Simulation summary

formula & space group & functional & remark & result \\
\hline
intermetallic TlBi & Pmma & r2SCAN+rVV10 & - & mean atomic volume 31.6 Å³ per atom \\
CdAs & Pbca & r2SCAN+D4 & - & net magnetic moment μ 0.00 μB per atom \\
intermetallic LaGa2Al2 & I4/mmm & r2SCAN+rVV10 & - & calculated E_gap 0.00 eV \\
NdPt2O4 (neodymium platinum oxide) & I4_1/a & r2SCAN+rVV10 & 4f moments left out & net magnetic moment μ 0.00 μB per atom \\